[r2SCAN+rVV10] chalcopyrite MgSiAs2 (I-42d, no. 122): mass density = 3.62 g/cm³, E_hull (compound itself excluded from the hull) = -21 meV per atom, energy of cohesion = 3.60 eV/atom